Computed values

Task: estimate the MACE-MPA-0 (machine-learned potential) result for hexagonal YHgPb in P6₃mc (remark: doubtful: it relaxed to a cell whose proportions differ from the given one's by over 8%; without LO-TO splitting).
Answer: top zone-centre optical mode 128 cm-1

Q: What does MACE-MPA-0 (machine-learned potential) give for orthorhombic Pb₃LaSe₄ in Cmmm (remark: doubtful: it relaxed to a cell whose proportions differ from the given one's by over 8%; without LO-TO splitting)?
A: The top zone-centre optical mode is 116 cm-1.

Task: estimate the SevenNet-0 (machine-learned potential) result for rhombohedral Cs₄MgAs₂ in R3̄m (remark: without LO-TO splitting).
Answer: top zone-centre optical mode 313 cm-1

Task: estimate the PET-MAD-S 1.6 (machine-learned potential) result for rhombohedral CsBiCl₆ in R3̄m (remark: without LO-TO splitting).
Answer: top zone-centre optical mode 296 cm-1

Task: estimate the SevenNet-0 (machine-learned potential) result for CsFeF6 in R-3m (remark: without LO-TO splitting).
Answer: top zone-centre optical mode 526 cm-1

Q: What does rVV10 give for triclinic C₁₇H₁₀FN₃O₂ in P1̄ (remark: without LO-TO splitting)?
A: The top zone-centre optical mode is 3208 cm-1.

Task: estimate the GGA-PBEsol result for cubic LuAgCuAl in F4̄3m (remark: without LO-TO splitting).
Answer: top zone-centre optical mode 211 cm-1

Q: What does HSE give for hexagonal MgZrPd in P6̄2m (remark: without LO-TO splitting)?
A: The top zone-centre optical mode is 322 cm-1.

Q: What does GGA-PBEsol give for MgGeS2 in P4/mmm (remark: without LO-TO splitting)?
A: The top zone-centre optical mode is 251 cm-1.

Q: What does r²SCAN+D3(BJ) give for orthorhombic C₂H₆Br₅SeTa in Cmc2₁ (remark: without LO-TO splitting)?
A: The top zone-centre optical mode is 3183 cm-1.

Task: estimate the PET-OMat-S (machine-learned potential) result for orthorhombic ZrAlGe in Cmcm (remark: without LO-TO splitting).
Answer: top zone-centre optical mode 308 cm-1

Task: estimate the PET-OMat-S (machine-learned potential) result for tetragonal PtPd₃Co₄ in I4/mmm (remark: without LO-TO splitting).
Answer: top zone-centre optical mode 229 cm-1

Q: What does PET-OMat-S (machine-learned potential) give for tetragonal Ti₅Co₄Al in P4/mmm (remark: without LO-TO splitting)?
A: The top zone-centre optical mode is 316 cm-1.

Q: What does PET-OMat-S (machine-learned potential) give for Mn4CuC2As in P-6m2 (remark: without LO-TO splitting)?
A: The top zone-centre optical mode is 589 cm-1.

Q: What does SevenNet-0 (machine-learned potential) give for orthorhombic NbMoB₂ in Amm2 (remark: without LO-TO splitting)?
A: The top zone-centre optical mode is 574 cm-1.

Q: What does MACE-MPA-0 (machine-learned potential) give for hexagonal NbPd₃Ge₂ in P6₃/mmc (remark: without LO-TO splitting)?
A: The top zone-centre optical mode is 217 cm-1.

Q: What does SevenNet-0 (machine-learned potential) give for tetragonal Cs₂NaNbOCl₅ in I4mm (remark: without LO-TO splitting)?
A: The top zone-centre optical mode is 889 cm-1.

Task: estimate the rVV10 result for monoclinic C₂₂H₁₄N₂ in P2₁/c (under 3 GPa) (remark: without LO-TO splitting).
Answer: top zone-centre optical mode 3424 cm-1

Task: estimate the GGA-PBEsol result for hexagonal UGa₂ in P6/mmm (remark: doubtful: the cell's symmetry or starting geometry may have kept it from a lower structure; without LO-TO splitting).
Answer: top zone-centre optical mode 181 cm-1

Q: What does MACE-MPA-0 (machine-learned potential) give for hexagonal NpPd₃ in P6₃/mmc (remark: without LO-TO splitting)?
A: The top zone-centre optical mode is 172 cm-1.

Q: What does GFN1-xTB (tight binding) give for rhombohedral SnSi₅ in R32 (remark: without LO-TO splitting)?
A: The top zone-centre optical mode is 457 cm-1.

Task: estimate the MACE-MPA-0 (machine-learned potential) result for monoclinic Bi₂PS₂ in C2/m (remark: without LO-TO splitting).
Answer: top zone-centre optical mode 336 cm-1

Task: estimate the rigid-ion Morse (force field) result for rhombohedral ZnSnO₃ in R32 (remark: without LO-TO splitting).
Answer: top zone-centre optical mode 771 cm-1

Q: What does MACE-MPA-0 (machine-learned potential) give for orthorhombic Zr₄Ti₂WBi in Amm2 (remark: without LO-TO splitting)?
A: The top zone-centre optical mode is 185 cm-1.